DFT results

Within MS-B86bl, Ga2IrTi5 (space group I4/mmm, no. 139) is found to have a formation energy of -0.53 eV atom⁻¹.
Within DFT (PBEsol), Cu5Pd4 (space group I4/mmm, no. 139) is found to have a formation energy of -0.07 eV atom⁻¹.
Within DFT (r2SCAN), Ga2AuAgTe8 (space group P-1, no. 2) is found to have a formation energy of -0.08 eV atom⁻¹.
Within PET-OMAD-S (machine-learned potential), Ca3Au2AgTl3 (space group P-62m) is found to have a formation energy of -0.51 eV atom⁻¹.
Re3VTe8 (space group R-3m, no. 166) was studied in rev-vdW-DF2, where its formation energy equals 0.12 eV atom⁻¹.
HfBaP2 (space group R-3m, no. 166) was studied in rev-vdW-DF2 (remark: doubtful: it includes the strain energy of another functional's geometry), where its formation energy equals -1.18 eV atom⁻¹.
Within WC, Pd6InGe (space group Fmmm) (remark: doubtful: it includes the strain energy of another functional's geometry) is found to have a formation energy of -0.30 eV atom⁻¹.
HgZrSc4 (space group P4/mmm, no. 123) was studied in hybrid DFT (HSE06), where its formation energy equals -0.13 eV atom⁻¹.